Calculated properties

r2SCAN run on orthorhombic SnBrCl (Pnma) finished: density = 4.27 g/cm^3, decomposition energy (negative if stable) = -11 meV atom⁻¹, cohesive energy = 2.96 eV per atom
r2SCAN run on monoclinic La2MgRhO6 (P21/c) (remark: 55% if the elements aren't told apart) finished: dominant facet family's share of the equilibrium crystal shape (ECS) area = 28 %
r2SCAN+rVV10 run on Ca2Ir2Ga (Immm) finished: shear modulus = 45 GPa, Young's modulus E = 117 GPa
r2SCAN+rVV10 run on YbSn (P4/mmm) finished: compression modulus = 54 GPa
r2SCAN run on monoclinic Pd5Si (C2/m), C_i center finished: C binding energy (one added atom) = -1.58 eV, relaxation volume Ω_rel of an interstitial carbon atom = 8.9 Å^3, change in total magnetic moment of the cell on adding one C atom = 0.00 μB
PBEsol run on monoclinic Ti2NbC2 (C2/c) finished: density = 5.77 g/cm^3, decomposition energy (negative if stable) = 48 meV atom⁻¹, electronic density of states at the Fermi level N(EF) = 0.48 per eV per atom
HSEsol run on T2-MgAl2C2 (P-3m1) finished: calculated band-gap energy = 2.47 eV
r2SCAN run on monoclinic Tb5NiS4 (C2/m) finished: density = 7.55 g/cm^3, decomposition energy (negative if stable) = 22 meV atom⁻¹, electronic density of states at the Fermi level N(EF) = 0.48 per eV per atom
r2SCAN, against HSE06's band edges run on γ-magnesium orthogermanate, Na_i center finished: EC − ED = 1.00 eV, depth of the deepest CTL from the closest band edge = 1.00 eV
r2SCAN run on (01-1) triclinic Ca4SnN4 surface (P-1) finished: surface energy per unit area = 1.07 J m-2
r2SCAN run on monoclinic Hg3TeSe2 (Cc) finished: compression modulus = 46 GPa
RPBE run on (110) cadmium germanium phosphide chalcopyrite surface finished: RPBE-calculated oxygen adsorption energy ΔE_O* = 0.43 eV